Calculations on an isolated slab with 6 metal-atom layers built from bulk ferroelectric Pca21 HfO2 in the (010) orientation (top and bottom surfaces each with 1 adsorbed NH3 per 26 Å² cell, polar direction c) with r2SCAN+rVV10 (remark: not checked against measurements; the bare film is only metastable; sensitive to the arrangement of H) yield an ionisation potential shift relative to the clean slab (measured from the bulk valence band maximum, averaged over the two faces) of -2.13 eV.